Task: estimate the r²SCAN result for tetragonal CuCaN (P42/mmc).
Answer: volume 15 Å³/atom

Task: estimate the r2SCAN+rVV10 result for perovskite GaYO3.
Answer: volume 11 Å³/atom